First-principles data

an O vacancy with added SH near the interface of amorphous HfO2 on amorphous In2O3, 0.6 Å into the amorphous In2O3 from interface 1
functional: hybrid DFT (HSE06)
remark: one site in one model; shallow levels aren't counted; the passivant doesn't stay bonded at the defect; includes a wider rearrangement of the stack; a more oxidized form may be more stable; its depth differs with its charge
most stable defect charge state with the Fermi energy at the amorphous In2O3 valence-band edge: 6 e